Ag5 Ca1 (space group No. 216)
functional: PBEsol+D3
DOS within ~0.2 eV of E$_{F}$: 0.449 states/eV per atom

Al1 Nb4 O16 Sb3 (space group No. 1)
functional: HSE06
remark: doubtful: the cell isn't fully relaxed; without LO-TO splitting
top zone-centre optical mode: 970 1/cm